Calculated properties

DFT (PBEsol) gives LiBiTi2O6 [Pmm2] a computed minimum direct energy gap of 3.093 eV. DFT (PBEsol) predicts that CrMoO₆ [Amm2] (+3.6% biaxial strain in (001), no Poisson relaxation) has a mean nearest-neighbour (NN) spacing of 1.694 Å, a d_min(Cr–first shell) of 1.582 Å and a distance from Cr to its farthest first-shell neighbor of 1.805 Å. DFT (PBE) gives GeO₆Si₂ [C2] a V/N of 13.6 Å³ per atom. DFT (PBEsol) gives LiZr [P4/nmm] (remark: doubtful: it relaxed to a cell whose proportions differ from the given one's by over 8%) a V/N of 20.9 Å³ per atom. HSE06@PBE gives CdMg₆O₈Zn [Cmmm] a computed minimum direct energy gap of 3.845 eV. HSE06@PBE gives BeSe₂Zn [P3m1] a computed minimum direct energy gap of 3.134 eV. r2SCAN meta-GGA gives N₅NbTi₄ [I4/m] ((001) biaxial strain, ε = -3%) an energy difference ΔE with respect to the unstrained lattice of 44.31 meV atom⁻¹ and a mean in-plane stress σ∥ (positive = tensile) of -25.89 GPa. MACE-MPA-0 (machine-learned potential) predicts that Hf₄O₇Te [Pmm2] (remark: without LO-TO splitting) has an ω_max(Γ) of 684 cm-1. MS2 predicts that aluminum nitride [F4̄3m] has a CBM effective mass of 0.37 mₑ. rev-vdW-DF2 gives SeTe₃W₂ [P3m1] (P3m1-ordered, unlike-pair fraction 7%) a V/N of 24.2 Å³ per atom. vdW-DF2 gives BiO₆Sr₂Ti [P4/mmm] a formation enthalpy of -2.68 eV atom⁻¹. DFT (PBEsol) predicts that AgK₅S₃ [P6̄2m] (remark: doubtful) has a mean clamped-ion dielectric constant of 4.007 and a static refractive index n(0) averaged over directions of 2.002. revPBE predicts that indium [Pm3̄m] has a density of electronic states g(E) within roughly 0.2 eV on either side of the Fermi level of 0.596 states/eV per atom. rSCAN gives SnHfO4 [Cmmm] a formation enthalpy of -2.84 eV atom⁻¹. DFT-LDA predicts that Nb4RuAlC2 [P-3m1] (+6.75% shear strain between [0001] and [11-20]) has a density of electronic states g(E) within roughly 0.4 eV on either side of the Fermi level of 0.458 states/eV per atom, an energy difference ΔE with respect to the unstrained lattice of 16.78 meV atom⁻¹ and a shear stress τ of 4.945 GPa. PET-MAD-S 1.6 (machine-learned potential) predicts that Ru3Rh [P-6m2] (-1.5% biaxial strain in the (0001) plane, other dimensions held) (remark: without LO-TO splitting) has an ω_max(Γ) of 250 cm-1.